First-principles data

| compound | space group | system | method | remark | result |
|---|---|---|---|---|---|
| cubic strontium titanium oxide | - | gallium atom occupying a titanium lattice site, chemical potentials referenced to the elemental phases | HSE06 | a hybrid suits this metal reservoir poorly; not checked against measurements | formation energy with the Fermi level at midgap 5.09 eV; energetically most favorable charge state, Fermi level halfway between VBM and CBM -1 e; ΔE_f(q = -1) with the Fermi energy at the VBM 6.75 eV |
| HfZrO₄ (HZO) | P2₁ | silicon atom occupying a hafnium lattice site, ordered compound, μ_i set to the pure elements | HSE06 | a hybrid suits this metal reservoir poorly; not checked against measurements | formation energy with the Fermi level at midgap 4.67 eV; energetically most favorable charge state, Fermi level halfway between VBM and CBM 0.00 e; ΔE_f(q = 0) with the Fermi energy at the VBM 4.67 eV; ΔE_f(q = -1) with the Fermi energy at the VBM 9.59 eV; ΔE_f(q = -2) with the Fermi energy at the VBM 14.56 eV |